Simulation summary

Within PBEsol, YNi$_2$Ga$_2$C in I4/mmm is found to have a theoretical band gap of 0.00 eV.
Within r2SCAN, PbHgTe$_2$ in P-4m2 (remark: doubtful: it includes the strain energy of another functional's geometry) is found to have an energy of formation of -0.19 eV/atom.